Relaxed structures from a DFT study of C on O's site in a stack of monoclinic HfO2(010) between Mo(110) electrodes

They can include metastable forms and reference structures, such as a clean host or a free molecule. Learned potentials proposed many of the starting structures, and made any amorphous part.

A periodic cell (CHf56Mo75O111), relaxed in HSE06:
243
Lattice="10.59 0 0 -1.6816 10.0883 0 0.6864 0.2743 29.7696" pbc="T T T"
Mo 3.665 1.593 0.044
Mo 6.494 2.211 0.002
Mo 9.136 2.861 0.078
Mo 1.251 3.564 0.105
Mo 6.808 7.626 0.061
Mo 1.666 8.886 0.119
Mo 9.006 0.204 0.203
Mo 6.681 4.99 0.193
Mo 1.376 6.316 0.167
Mo 4.951 0.571 2.152
Mo 7.6 1.222 2.179
Mo 2.458 2.572 2.213
Mo 5.16 3.244 2.162
Mo 7.915 3.946 2.185
Mo -0.034 4.575 2.218
Mo 2.734 5.281 2.169
Mo 5.396 5.919 2.189
Mo 8.156 6.668 2.226
Mo 0.244 7.233 2.22
Mo 3.022 7.965 2.169
Mo 5.702 8.636 2.187
Mo 8.437 9.333 2.218
Mo 0.537 9.969 2.193
Mo -0.207 1.897 2.262
Mo 8.858 0.217 4.421
Mo 0.987 0.895 4.4
Mo 3.698 1.573 4.376
Mo 6.415 2.253 4.375
Mo 9.107 2.909 4.414
Mo 1.246 3.589 4.395
Mo 3.943 4.258 4.37
Mo 6.656 4.942 4.398
Mo 9.37 5.588 4.429
Mo 1.495 6.255 4.38
Mo 4.214 6.953 4.38
Mo 6.934 7.62 4.375
Mo -0.952 8.3 4.447
Mo 1.759 8.96 4.356
Mo 4.467 9.64 4.401
Mo 2.959 7.928 6.524
Mo 4.938 0.529 6.562
Mo 7.648 1.242 6.58
Mo 10.342 1.888 6.608
Mo 2.506 2.588 6.573
Mo 5.196 3.25 6.58
Mo 7.904 3.926 6.629
Mo 0.018 4.601 6.596
Mo 2.716 5.268 6.556
Mo 5.459 5.956 6.587
Mo 0.288 7.3 6.587
Mo 5.681 8.629 6.62
Mo 8.401 9.304 6.636
Mo 0.549 10.007 6.62
Mo 8.114 6.592 6.679
Mo 4.019 7.024 8.619
Mo 1.164 0.846 8.718
Mo 6.33 2.242 8.654
Mo 9.191 2.829 8.712
Mo 1.36 3.497 8.692
Mo 3.915 4.353 8.741
Mo 9.511 5.593 8.722
Mo -0.934 8.266 8.746
Mo 1.778 8.905 8.688
Mo 4.525 9.68 8.733
Mo 8.766 0.171 8.756
Mo 3.823 1.675 8.838
Mo 6.38 5.019 8.888
Mo 1.397 6.153 8.921
Mo 7.007 7.61 8.873
O 3.488 8.517 10.201
O 6.806 3.491 10.322
O 9.382 4.209 10.301
O 0.344 9.247 10.254
O 9.086 1.453 10.448
O 6.716 6.264 10.605
O 3.581 1.463 10.805
O 1.44 6.465 10.929
Hf 5.05 7.422 11.241
Hf -0.008 2.666 11.319
Hf 5.24 2.558 11.395
Hf -0.325 7.435 11.391
Hf 2.67 4.953 11.624
Hf 7.907 4.754 11.716
Hf 2.122 9.774 11.726
Hf 7.45 9.921 11.772
O 5.536 0.763 12.265
O 0.242 0.873 12.274
O 4.436 5.87 12.284
O 9.652 5.845 12.375
O 1.328 3.585 12.578
O 6.042 8.543 12.621
O 8.686 8.496 12.723
O 9.232 3.406 12.78
O 3.964 3.482 12.776
O 6.595 3.488 12.815
O 0.755 8.502 12.774
O 3.363 8.466 12.907
O 8.134 0.85 13.192
O 7.137 5.904 13.219
O 2.901 0.794 13.252
O 1.986 5.841 13.361
Hf 0.165 4.886 13.904
Hf 5.414 4.868 13.93
Hf 4.714 9.844 13.888
Hf -0.543 9.872 13.875
Hf 2.778 2.56 14.316
Hf 8.037 2.584 14.34
Hf 7.307 7.615 14.318
Hf 2.028 7.622 14.354
O 6.297 1.514 14.917
O 1.018 1.556 14.863
O 0.155 6.661 14.851
O 5.45 6.651 14.91
O 9.515 3.92 15.258
O 4.16 3.962 15.332
O 8.704 9.024 15.28
O 1.537 3.959 15.401
O 6.787 3.977 15.417
O 0.753 9.017 15.434
O 3.418 9.018 15.395
O 6.075 9.012 15.381
O 3.641 1.543 15.83
O 8.958 1.547 15.82
O 8.162 6.591 15.781
O 2.809 6.607 15.906
Hf 0.13 2.603 16.46
Hf 5.409 2.575 16.494
Hf -0.693 7.623 16.479
Hf 4.606 7.621 16.524
Hf 2.832 4.836 16.948
Hf 8.141 4.839 16.944
Hf 2.028 9.884 16.936
Hf 7.321 9.907 16.919
O -0.509 5.81 17.36
O 5.45 0.813 17.54
O 10.777 0.844 17.498
O 4.588 5.861 17.52
O 6.705 3.3 17.919
O 1.423 3.468 17.942
O 5.887 8.533 17.936
O 4.055 3.432 18.009
O 9.409 3.408 17.99
O 0.606 8.502 17.952
O 8.56 8.539 17.987
O 3.244 8.492 18.069
O 2.821 0.838 18.45
O 8.117 0.837 18.447
O 1.983 5.864 18.501
C 7.45 5.771 18.582
Hf 0.148 4.882 19.038
Hf 5.609 4.925 19.053
Hf -0.632 9.905 19.057
Hf 4.675 9.9 19.099
Hf 2.785 2.614 19.505
Hf 8.055 2.652 19.463
Hf 1.934 7.626 19.521
Hf 7.245 7.58 19.472
O 1.024 1.571 20.115
O 0.116 6.635 20.1
O 5.397 6.659 20.133
O 6.31 1.554 20.156
O 9.481 4.002 20.535
O 8.675 9.048 20.533
O 1.541 3.994 20.637
O 4.182 3.966 20.604
O 0.71 9.024 20.644
O 3.341 9.026 20.575
O 6.828 3.939 20.704
O 5.948 9.07 20.698
O 8.976 1.577 21.004
O 3.655 1.558 21.059
O 2.779 6.623 21.113
O 8.057 6.684 21.194
Hf 0.134 2.614 21.627
Hf 5.432 2.599 21.66
Hf 4.577 7.643 21.687
Hf -0.738 7.654 21.66
Hf 7.295 9.91 22.039
Hf 2.876 4.849 22.099
Hf 8.139 4.868 22.081
Hf 2 9.892 22.088
O 10.763 0.853 22.699
O 9.943 5.875 22.702
O 5.44 0.854 22.767
O 4.65 5.872 22.758
O 1.474 3.488 23.16
O 6.75 3.455 23.183
O 9.391 3.457 23.156
O 0.544 8.526 23.173
O 5.827 8.49 23.225
O 8.486 8.528 23.221
O 4.112 3.476 23.305
O 3.188 8.52 23.271
O 8.095 0.8 23.621
O 2.861 0.796 23.704
O 2.02 5.89 23.734
O 7.295 5.874 23.732
Hf 0.21 4.889 24.217
Hf -0.718 9.916 24.236
Hf 5.536 4.849 24.29
Hf 4.597 9.912 24.261
Hf 8.17 2.57 24.632
Hf 2.834 2.565 24.675
Hf 1.85 7.67 24.708
Hf 7.184 7.671 24.689
O 1.071 1.604 25.202
O 0.091 6.652 25.284
O 6.442 1.502 25.402
O 5.41 6.601 25.394
O 9.554 3.99 25.604
O 8.527 9.069 25.699
O 6.955 3.885 25.815
O 3.239 9.056 25.812
O 4.345 4.046 25.892
O 0.569 8.996 25.908
O 5.879 8.992 25.936
O 1.645 3.912 25.969
O 9.241 1.499 26.132
O 3.911 1.679 26.255
O 8.004 6.689 26.34
O 2.71 6.657 26.36
Hf 4.46 7.665 26.821
Hf 0.334 2.551 26.898
Hf 9.742 7.683 26.863
Hf 5.717 2.582 26.973
Hf 8.306 4.829 27.159
Hf 2.989 4.87 27.2
Hf 7.007 10.061 27.233
Hf 1.595 10.161 27.23
O 1.545 1.051 27.648
O 10.038 5.832 27.675
O 7.189 1.293 27.971
O 9.363 3.274 27.97
O 4.534 5.999 28.115
O 6.689 4.089 28.328
O 8.518 9.098 28.383
O 4.95 0.289 28.462
Mo 10.057 6.032 29.632
Mo 5.024 9.972 29.595
Mo 1.722 1.285 29.657
Mo 4.56 4.477 29.702
Mo -0.305 8.556 29.729
Mo 4.998 7.286 29.763
